First-principles data

Q: What does GFN1-xTB (tight binding) give for orthorhombic B₆NAs₅ [Pmm2, orthorhombic]?
A: The average volume per atom is 11.8 Å3/atom.

Task: estimate the r²SCAN+rVV10 result for monoclinic ordered Sn₀.₅Ge₀.₅S₀.₅Te₀.₅ [Pm, monoclinic] (-3% strain applied along the [010] axis).
Answer: direction-averaged hole mass m_h (harmonic mean) 0.300 m_e, elastic strain energy 4.405 meV/atom and axial stress under uniaxial loading (tensile positive) -1.746 GPa

Q: What does TASK give for orthorhombic Si₂N₂O [Cmc2₁, orthorhombic] (shear strain of +3.6% between the [100] and [010] directions)?
A: The computed minimum direct energy gap is 7.377 eV.

Q: What does PBEsol+SOC give for tetragonal YC₂ [I4/mmm, tetragonal] (-2% strain applied along the [110] axis)?
A: The DOS near E_F (about ±0.2 eV) is 0.247 states/eV per atom, the average Fermi velocity is 9.477 10⁵ m/s, the elastic strain energy is 4.011 meV/atom and the axial stress under uniaxial loading (tensile positive) is -4.946 GPa.

Task: estimate the r2SCAN result for Fe5Co2Ni [I4/mmm] (-2% biaxial strain in the (001) plane).
Answer: strain perpendicular to the (001) plane 2.327 %

Task: estimate the optB88-vdW result for Nb6InGa [Pm-3] (+1.2% uniaxial strain along [111]) (remark: doubtful: the cells may differ in a second way, such as a distortion that only some of them made, so their differences needn't come from the stated change).
Answer: DOS near E_F (about ±0.2 eV) 1.357 states/eV per atom

Q: What does rVV10 give for monoclinic C₃H₉ClSi [P2₁/m, monoclinic] (under biaxial strain of +3% in the (100) plane, other dimensions fixed) (remark: doubtful)?
A: The direction-averaged hole mass m_h (harmonic mean) is 2.155 m_e.

Q: What does PBEsol give for CuInSnTeSe3 [P1] (-2.4% uniaxial strain along [010])?
A: The elastic strain energy is 1.377 meV/atom and the axial stress under uniaxial loading (tensile positive) is -0.617 GPa.